(010) Ba1 Cs2 I4 surface [C2/m, no. 12], 10.1-Å-thick slab by DFT (PBEsol) → specific surface energy 0.19 J/m2
(110) Co2 Mn1 Ta1 surface [Fm3̄m, no. 225], 8.3-Å-thick slab by HSE06 hybrid DFT (remark: doubtful: it includes the strain energy of another functional's geometry) → specific surface energy 2.54 J/m2
(001) Mg3 N3 W1 surface [Cmcm, no. 63], 6.6-Å-thick slab by vdW-DF3-opt2 (remark: doubtful: it includes the strain energy of another functional's geometry) → specific surface energy 1.19 J/m2
YRuSi [Pnma], (010) surface, 8.6 Å film by DFT-LDA (remark: doubtful: it includes the strain energy of another functional's geometry) → specific surface energy 1.92 J/m2
(112̄0) C2 P1 Sn1 Ta4 surface [P6̄m2, no. 187], 4.9-Å-thick slab by HSE06 hybrid DFT (remark: doubtful: it includes the strain energy of another functional's geometry) → specific surface energy 2.39 J/m2
(010) La2 Pt1 Sn2 surface [C2/m, no. 12], 7.0-Å-thick slab by rev-vdW-DF2 (remark: doubtful: it includes the strain energy of another functional's geometry) → specific surface energy 1.19 J/m2
(112̄0) C1 S1 Sc1 Y1 surface [R3m, no. 160], 5.3-Å-thick slab by DFT (PBEsol) → specific surface energy 1.91 J/m2
(110) Al1 Co1 Ru1 Ti1 surface [F4̄3m, no. 216], 6.3-Å-thick slab by r2SCAN+rVV10 → specific surface energy 3.02 J/m2
(010) Ga1 I5 Na4 surface [C2/m, no. 12], 9.1-Å-thick slab by N12 (remark: doubtful: it includes the strain energy of another functional's geometry) → specific surface energy 0.14 J/m2
(001) Au1 In1 surface [Cmcm, no. 63], 8.5-Å-thick slab by DFT (PBEsol) → specific surface energy 0.92 J/m2
(101̄0) Cu3 Ga2 Sc1 surface [P6₃/mmc, no. 194], 10.7-Å-thick slab by HISS (remark: doubtful: it includes the strain energy of another functional's geometry) → specific surface energy 1.56 J/m2
(010) P2 Zn1 surface [Pna2₁, no. 33], 10.2-Å-thick slab by BEEF-vdW (remark: doubtful: it includes the strain energy of another functional's geometry) → specific surface energy 1.13 J/m2